Q: What does hybrid DFT (HSE06) give for a regular silicon-silicon bond near the interface of SiO₂ on Si₀.₇₅Ge₀.₂₅(001) biaxially strained to match silicon (z = 1.6 Å into Si₀.₇₅Ge₀.₂₅, with z = 0 at interface 1) (remark: one site in one model; shallow levels aren't counted)?
A: The stable charge state q for EF anywhere in the Si₀.₇₅Ge₀.₂₅ band gap is 0.00 e.